First-principles data

An O atom (bonded to 2 In and 1 Ga; 2.92 Å from the defect) at an O vacancy holding one H (charge -1; as H on metal; the missing O was bonded to 2 Ga and 1 Zn; nearest metals Zn at 1.5 Å, Ga at 1.7 Å, Ga at 2.1 Å, In at 3.3 Å and In at 3.8 Å) in low-density amorphous InGaZnO4 (5.24 g/cm³) was studied in LAK on r2SCAN geometries (remark: such values missed their lab check; a learned potential made the glass; metals trap two of the electrons, and in HSE06 such forms are almost never as stable as charge +1), where its nuclear quadrupole coupling constant C_Q of ¹⁷O equals 5.25 MHz.